With MACE-MPA-0 (machine-learned potential), we obtain for CaAuAl6 [P4/mmm] a bulk elastic modulus of 70 GPa.
With SevenNet-l3i5 (machine-learned potential), we obtain for cubic ZrNbF$_{6}$ [Fm$\bar{3}$m, cubic] a bulk elastic modulus of 86 GPa.
Calculations on hexagonal CaRhP [P6$_{3}$/mmc, hexagonal] with PBEsol yield a bulk elastic modulus of 99 GPa.
Calculations on trigonal KAu$_{3}$S$_{2}$ [P$\bar{3}$m1, trigonal] with PBEsol yield a bulk elastic modulus of 16 GPa.